Computed values

According to HSE06 on r²SCAN geometries, an O atom (bonded to 3 Ga; 2.90 Å from the defect) at interstitial H (charge -1; as H on metal; nearest metals Zn at 1.7 Å, Zn at 1.9 Å, In at 2.2 Å, Ga at 2.7 Å and Ga at 3.1 Å) in amorphous InGaZnO4 generated with a cooling rate of 3 K/ps (remark: such values missed their lab check; a learned potential made the glass; usually not the lowest form at this charge; includes a lasting rearrangement of the glass) has a nuclear quadrupole coupling constant C_Q of ¹⁷O of 5.80 MHz. At the LDA level, Gd- and Ta-codoped o-ZrO2 (Pca2₁), Gd at 12.5% and Ta at 12.5% of the cation sublattice (mechanically free, single Zr24Gd4Ta4O64 SQS, monodomain, long axis as 1, polarization as 3, sign of P taken from the fluorite reference) (remark: not checked against measurements) shows a piezoelectric stress coefficient e33 of -2.09 C m⁻², a piezoelectric stress coefficient e31 of -1.43 C m⁻², a piezoelectric stress coefficient e32 of -1.72 C m⁻², a piezoelectric stress coefficient e15 of -0.18 C m⁻² and a piezoelectric stress coefficient e24 of 0.85 C m⁻². At the ωB97M-V without VV10//ωB97X-D3(BJ) level, gaseous PtBr(CO)2 (name: bromodicarbonylplatinum) (remark: not checked against measurements) shows an electronic contribution to the mean static polarizability of 13.5 Å^3. At the r²SCAN with HSE06 band edges level, La on Si's site in α-Si3N4 (P31c) (on the 6c site with 4 N neighbours at a mean 1.74 Å, with the pure elements as reservoirs) (remark: not converged with the cell's size; not checked against measurements) shows an E_form (EF at midgap) of 2.85 eV and a most stable charge state with the Fermi level at midgap of -1 e. At the LAK on r²SCAN geometries level, an O atom (bonded to 2 In and 1 Zn at 2.01 to 2.24 Å) in In-Zn-O in the amorphous phase (In:Zn at. ratio 1:1) (pristine, quenched model 1) (remark: such values missed their lab check; a learned potential made the glass) shows a nuclear quadrupole coupling constant C_Q of ¹⁷O of 1.48 MHz. At the ωB97X-D3(BJ) level, the product complex of the gas-phase protolysis Mo(CH2CHCH2)Cp(CO)2 + HI → Mo(CH2CHCH2)I(CO)2 + CpH (singlet) shows a r_H–C (bond formed during the reaction) of 1.09 Å and a H-C Mayer bond order (bond formed by the reaction) of 0.95. At the HSE06 on r²SCAN+rVV10 geometries level, a 4-layer stack of H-MoTe2 in AbA CaC AbA BaB stacking (stacking notation starts at the bottom, capitals mark anions) (remark: not checked against measurements) shows a calculated band gap Eg of 1.35 eV. According to HSE06 on r²SCAN+rVV10 geometries, wurtzite-type Al0.75Sc0.25N substituted with magnesium on 6.25% of the cation sites and compensating nitrogen vacancies on 2.08% of the nitrogen sites (cell relaxed to zero stress, single Al33Sc12Mg3N47 SQS, all units switched together via the layered hexagonal phase) (remark: not checked against measurements) has a polarisation switching barrier of 90.4 meV per formula unit. At the PW6B95-D3(BJ)//ωB97X-D3(BJ) level, the gas-phase reaction CoCp(CO)2 + Si(OH)(NH2)3 → Co(OSi(NH2)3)(CO)2 + CpH (second reactant: a molecular model of a silanol on nitride; surface modeled: silicon nitride) (remark: not checked against measurements; another of the model's groups binds in the highest saddle, which may lie too low) shows an activation enthalpy at 298 K relative to the separated reactants on the triplet surface of 84.4 kJ mol⁻¹. At the rev-vdW-DF2 level, an ordered monolayer of the phosphonic acid C11H25O3P (R-PO(OH)2 → RPO3H* + ½ H2, R = undecyl) on bare W(110) (remark: not checked against measurements; a small difference, which magnifies errors) shows a ΔE_rxn per additional molecule for a coverage change from 3.54 to 4.04 nm⁻² (exothermic if negative) of -3.9 eV and a ΔE_rxn per additional molecule for a coverage change from 4.04 to 4.72 nm⁻² (exothermic if negative) of -4.5 eV. According to r²SCAN-D4//ωB97X-D3(BJ), the gas-phase dipolar dissociation e⁻ + AlCl3(AsH3) → AlCl3⁻ + AsH3⁺ + e⁻ (remark: not checked against measurements) has a reaction threshold energy from thermochemistry at 0 K of 8.89 eV. At the DD-PBE0 on r²SCAN geometries level, an interstitial Mg in porous organosilicate glass (SiCOH) (methyl:Si ratio 2:3) (charge q = +2, average of all cells) (remark: not checked against measurements; the glass is a bond-switching model) shows a migration barrier over 10 Å from the lowest-energy site of 1.98 eV.